DFT results

- calcium vanadium platinum germanide Ca2VPt4Ge3 in P-4m2: r²SCAN distance between the nearest platinum and germanium atoms 2.43 angstrom, distance between the nearest vanadium and platinum atoms 2.54 angstrom, distance between the nearest calcium and germanium atoms 3.14 angstrom
- Eu4B4O11F2 in C2/c: r²SCAN shifted to the HSE06 gap optical absorption edge at 1 μm⁻¹ (direct transitions only) 2.83 eV, calculated absorption edge offset above E_g 0.02 eV, optical absorption edge at 10 μm⁻¹ (direct transitions only) 2.86 eV, α_dir(589 nm) 0.00 per μm, ideal PCE at 0.5 μm absorber thickness (direct transitions only) 6.6 %